When C5H3BrN2O2 (P1) (at 4 GPa) is calculated with r2SCAN+D3(BJ)-ATM+SOC, the average electron effective mass is 1.71 m0.

We ran HSE06 on NaMoTl2F6 (Fm-3m) and found that its total magnetic moment per atom is 0.30 μB/atom.

We ran r²SCAN on BaTiS4 (C2/c) (-1% (100) biaxial strain) and found that its volume per atom is 27.6 Å^3/atom.

We ran optB88-vdW on Cr2GaC MAX phase (P63/mmc) (remark: doubtful: it includes the strain energy of another functional's geometry) and found that its E_form is -0.14 eV atom⁻¹.

When ScTaCo (P4/nbm) is calculated with r²SCAN, the DOS near E_F (about ±0.4 eV) is 1.053 states/eV per atom.

When Hf2Ge (I4/mcm) ([001] axis strained uniaxially by +1.5%) is calculated with r²SCAN, the elastic strain energy is 3.158 meV atom⁻¹ and the σ (uniaxial, tension positive) is 3.469 GPa.

When Cs2SiS3 (C2/m) is calculated with HSE06, the computed E_gap is 4.07 eV.

When Hf3TiCr2Si4 (Amm2) (uniaxial ε_[100] = +2%, ε_⊥ = 0) is calculated with r²SCAN, the average nearest-neighbor distance is 2.494 Å, the shortest Ti–neighbor distance in the first coordination shell is 2.548 Å and the distance from Ti to its farthest first-shell neighbor is 2.698 Å.